Simulation summary

Q: What does PET-MAD-S 1.6 (machine-learned potential) give for AlB3PNAs2 (Cm) (remark: doubtful: the cell and its end members may not have kept one structure)?
A: The enthalpy of mixing ΔH_mix from the Cmm2 end members AlB3P2As2 and AlB3N2As2 is 69.40 meV atom⁻¹.